Simulation summary

[r2SCAN shifted to the HSE06 gap] sodium lanthanum aluminum sulfide (NaLa2AlS5) (space group Cmc21, orthorhombic): computed optical absorption onset relative to E_g = 0.50 eV, photon energy hν at the 10 per micron onset of direct absorption = 3.94 eV, coefficient of direct absorption for 589 nm light = 0.00 per μm, ideal PCE at 0.5 μm absorber thickness (direct transitions only) = 7.4 %
[r2SCAN+rVV10 shifted to the HSE06 gap] francium thallium sulfide (FrTlS4) (space group P1, triclinic): computed optical absorption onset relative to E_g = 0.10 eV, photon energy hν at the 10 per micron onset of direct absorption = 2.46 eV, coefficient of direct absorption for 589 nm light = 0.00 per μm, ideal PCE at 0.5 μm absorber thickness (direct transitions only) = 16.4 %
[r2SCAN+rVV10 shifted to the HSE06 gap] AgScP2Se6 (space group P-31c, trigonal): computed optical absorption onset relative to E_g = 0.11 eV, photon energy hν at the 10 per micron onset of direct absorption = 2.60 eV, coefficient of direct absorption for 589 nm light = 0.00 per μm, ideal PCE at 0.5 μm absorber thickness (direct transitions only) = 12.1 %
[r2SCAN+rVV10 shifted to the HSE06 gap] lithium barium antimonide (LiBaSb) (space group P63/mmc, hexagonal): computed optical absorption onset relative to E_g = 0.23 eV, photon energy hν at the 10 per micron onset of direct absorption = 2.05 eV, coefficient of direct absorption for 589 nm light = 13 per μm, ideal PCE at 0.5 μm absorber thickness (direct transitions only) = 25.3 %
[r2SCAN shifted to the HSE06 gap] Ba2RuO2Se2 (space group C2/m, monoclinic): computed optical absorption onset relative to E_g = 0.29 eV, photon energy hν at the 10 per micron onset of direct absorption = 2.48 eV, coefficient of direct absorption for 589 nm light = 6.1 per μm, ideal PCE at 0.5 μm absorber thickness (direct transitions only) = 18.4 %
[r2SCAN+rVV10 shifted to the HSE06 gap] potassium tin selenide (K2Sn2Se5) (space group C2/c, monoclinic): computed optical absorption onset relative to E_g = 0.29 eV, photon energy hν at the 10 per micron onset of direct absorption = 2.40 eV, coefficient of direct absorption for 589 nm light = 3.2 per μm, ideal PCE at 0.5 μm absorber thickness (direct transitions only) = 20.6 %
[r2SCAN shifted to the HSE06 gap] LiCu2O2 (space group Pnma): computed optical absorption onset relative to E_g = 0.23 eV, photon energy hν at the 10 per micron onset of direct absorption = 3.07 eV, coefficient of direct absorption for 589 nm light = 0.00 per μm, ideal PCE at 0.5 μm absorber thickness (direct transitions only) = 9.0 %
[r2SCAN shifted to the HSE06 gap] magnesium osmium hydride (Mg2OsH4) (space group Cmcm, orthorhombic): computed optical absorption onset relative to E_g = 0.95 eV, photon energy hν at the 10 per micron onset of direct absorption = 3.47 eV, coefficient of direct absorption for 589 nm light = 0.00 per μm, ideal PCE at 0.5 μm absorber thickness (direct transitions only) = 2.3 %